{"formula": "Ru(0001), with a full layer of H in fcc hollows", "case": "N atom (in a molecule with no bond to the surface; bonded to 2 C and Si) of intact adsorbed SiMe3(NMe2), coverage 0.99 per nm²", "xc": "r²SCAN on r²SCAN+rVV10 geometries", "remark": "the hole is probably overscreened in this small cell", "Bader charge on core-ionised N, counting the hole's positive charge [e]": -1.31, "increase in the adsorbate's Bader electron population with the core hole (an overestimate of the charge transfer)": 0.21}